Computed values

ZrNbAs in I4/mmm by PET-OMAD-S (machine-learned potential) (remark: without LO-TO splitting) => ω_max(Γ) 253 cm⁻¹
LuGa₂N₃ in Imm2, at the lattice parameters of LuAl₂N₃ by PBEsol (remark: without LO-TO splitting) => ω_max(Γ) 684 cm⁻¹